Calculated properties

With DFT (r2SCAN), we obtain for GB diffusion of Ti in the Σ5 (210)[001] symmetric tilt GB of fcc Ir (remark: this method missed its lab check) a segregation energy from its most stable site in bulk Ir (negative if bound) of -0.12 eV.